{"compound": "silver indium ditelluride (AgInTe2)", "space_group": "R3m, rhombohedral", "system": "neutral In-site vacancy (V_{In}), 28-atom cell, from the pure elements", "method": "PET-OMAD-S (machine-learned potential)", "formation energy [eV]": 1.52}
{"compound": "AlSc2N3", "space_group": "C2/m, monoclinic", "system": "neutral Al-on-Sc antisite (Al_{Sc}) (site 1 of 2), 24-atom cell, from the pure elements", "method": "PET-MAD-S 1.6 (machine-learned potential)", "formation energy [eV]": 1.48}
{"compound": "ZrPtSi", "space_group": "Pnma", "system": "neutral N interstitial, 24-atom cell, from the pure elements", "method": "PET-MAD-S 1.6 (machine-learned potential)", "formation energy [eV]": -0.10}
{"compound": "ordered In0.5Al0.5N", "space_group": "P3m1, trigonal", "system": "neutral Al-site vacancy (V_{Al}) (site 1 of 3), 36-atom cell, from the pure elements", "method": "SevenNet-0 (machine-learned potential)", "formation energy [eV]": 7.57}